With r2SCAN, we obtain for the substitutional Al-Si pair (both on Cu sites) in cubic Cu (Fm-3m, #225) (separated by 3.61 Å, their lattice sites by 3.57 Å, 4 host atoms adjacent to both, 108-site supercell) (remark: this method missed its lab check on indium's pairs in Cu and Ag; may not be converged with the k-mesh) an E_bind (> 0 attractive, < 0 repulsive) of -0.019 eV.